DFT results

compound, system, theory, remark, result
polar orthorhombic (Pca21) Hf0.75Zr0.25O2 with Sc on 6.25% of the cation sites and compensating vacancies on 1.56% of the O sites, "stress-free, one quasi-random Hf23Zr7Sc2O63 cell, uniform polarization reversal with the polar and spacer layers swapping roles", HSE06 on r²SCAN+rVV10 geometries, another path to the same state is lower, theoretical band-gap energy (at the transition state) 5.39 eV
bilayer of PtSSe (Se-Pt-S from the bottom) on PtSSe (S-Pt-Se from the bottom) in AbC BcA stacking, "stacking written from the bottom layer up, anion sites capitalized", rev-vdW-DF2, not checked against measurements, theoretical band-gap energy 1.03 eV